Calculated properties

Q: What does DFT (PBEsol) give for MoPtMn2 [F-43m, No. 216]?
A: The magnetization M is 1.15 μ_B/atom.

Task: estimate the DFT (PBEsol) result for Mg5Co9P7 [P-6, No. 174] (under uniaxial strain of +2% in the [0001] direction, other dimensions fixed).
Answer: average distance from each atom to its closest neighbor 2.284 angstrom, shortest Mg–neighbor distance in the first coordination shell 2.477 angstrom and longest Mg–X distance (X = first-shell neighbor) 3.136 angstrom

Task: estimate the EAM (force field) result for Pt3Pd [Cmmm, No. 65] (-1% uniaxial strain parallel to [100]).
Answer: volume per atom 14.9 Å^3/atom

Task: estimate the PET-OMAD-S (machine-learned potential) result for YScInN3 [P3m1, No. 156].
Answer: volume per atom 12.6 Å^3/atom

Task: estimate the MACE-MPA-0 (machine-learned potential) result for rhombohedral LaAlO3 [R-3c, No. 167] (+1.6% uniaxial strain parallel to [1-100]).
Answer: total energy per atom referenced to zero strain 2.425 meV/atom and stress along the uniaxial loading direction (positive for tension) 4.394 GPa

Q: What does PET-OMat-S (machine-learned potential) give for SnSi2C3 [Cm, No. 8] ((001)-plane biaxial strain: -0.75%)?
A: The volume per atom is 12.2 Å^3/atom.

Q: What does PET-MAD-S 1.6 (machine-learned potential) give for NbSi3C2Ge2 [P3m1]?
A: The VRH shear modulus G is 45.40 GPa, the Young's modulus E in the Hill approximation is 120.8 GPa, the c11 is 172.3 GPa, the c12 is 70.05 GPa, the c13 is 87.76 GPa and the c33 is 266.8 GPa.

Q: What does DFT (PBE) give for Li2PbO2 [C2/c, No. 15]?
A: The computed band gap E_g is 2.39 eV.